Q: What does transition-state theory on r2SCAN+rVV10 give for the reaction Ge-O-H* + ZrCl4 → Ge-O-ZrCl3* + HCl (next cycle's ligand exchange; following O-H* + GeCl4 → O-GeCl3* + HCl and then O-GeCl3* + H2O → O-GeCl2(OH)* + HCl and then O-GeCl2(OH)* + H2O → O-GeCl(OH)2* + HCl and then O-GeCl(OH)2* + H2O → O-Ge(OH)3* + HCl; the grafted Ge is bonded to one O of the surface) on α-cristobalite SiO2(101) with a single-silanol density of 4.9 nm⁻² (1.63 nm² cell) (remark: this method missed its lab check on barriers; a lower path may exist; the products lie above the transition state)?
A: The log10 of the rate constant of crossing the barrier in s⁻¹ (from the adsorbed state, 100 °C) is 0.7, the log10 of the rate constant of crossing the barrier in s⁻¹ (from the adsorbed state, 200 °C) is 3.2, the log10 of the rate constant of crossing the barrier in s⁻¹ (from the adsorbed state, 300 °C) is 4.9 and the log10 of the rate constant of crossing the barrier in s⁻¹ (from the adsorbed state, 400 °C) is 6.0.